Crystal & Symmetry & Case & experiment & Theory & Remark & Result \\
\hline
Mg14MoGa & Amm2 & neutral hydrogen at an interstitial site (H_i), supercell size: 32 atoms, reference: pure elements & - & PBEsol & - & formation energy -0.49 eV \\
NbSiC2 & P63mc & neutral oxygen at an interstitial site (O_i), simulation box of 32 atoms & - & r2SCAN & - & electronic DOS in a window of about ±0.4 eV centered on the Fermi energy 0.336 states/eV per atom \\
HfSi2N4 & R3m & - & - & LDA & - & cell volume per atom 9.9 Å3/atom \\
CoWP & Pnma & (001) surface, 6.7 Å film & - & PBEsol & - & workfunction 4.34 eV \\
(001)-oriented GaNbO4 surface & C2/m & d_slab = 18.9 Å & - & CHGNet 0.3.0 (machine-learned potential) & - & E_surf 0.38 J m-2 \\
ZrMoS4 & P-6m2 & neutral sulfur-on-molybdenum antisite (S_Mo), simulation box of 54 atoms & - & r2SCAN & - & electronic DOS in a window of about ±0.4 eV centered on the Fermi energy 0.261 states/eV per atom \\
Hf3VO8 & C2/m & - & - & PBEsol & - & largest atomic spin magnetic moment 0.809 μ_B \\
(11-20)-oriented Li2TaNbO6 surface & R-3 & d_slab = 7.8 Å & - & HSE06@PBE & - & calculated E_g (direct) 4.634 eV \\
(100)-oriented RuVO4 surface & Cmmm & d_slab = 9.8 Å & - & PBE & - & electronic DOS in a window of about ±0.2 eV centered on the Fermi energy 0.537 states/eV per atom \\
GeCrTe3 & - & 2D slab & - & revTPSS & doubtful: it includes the strain energy of another functional's geometry & E_f -0.17 eV atom⁻¹ \\
W2Mo2SeTe7 & P3m1 & neutral molybdenum vacancy (V_Mo) (site 2 of 2), supercell size: 36 atoms, reference: pure elements & - & vdW-DF-C09 & doubtful: it includes the strain energy of another functional's geometry & formation energy 3.36 eV \\
BN & Fmm2 & neutral nitrogen vacancy (V_N), simulation box of 24 atoms & undoped BN (phase not stated): band gap = 6.4 eV (300 K, indirect) & HSE06 & doubtful: the moment doesn't fit the electron count, so bands are partly filled on this k-mesh & calculated largest gap near E_F 3.025 eV; calculated HOMO-LUMO energy gap ΔE_HL 0.000 eV; net spin magnetisation per cell 0.750 μ_B; largest atomic spin magnetic moment 0.075 μ_B \\